crystal & symmetry & method & max. Γ phonon freq. (computed cell) [cm^-1] \\
\hline
Li3Au3HF5 & Cm & r²SCAN & 2241 \\
SrCd₅O₆ & C2/m, No. 12 & r²SCAN & 468.9 \\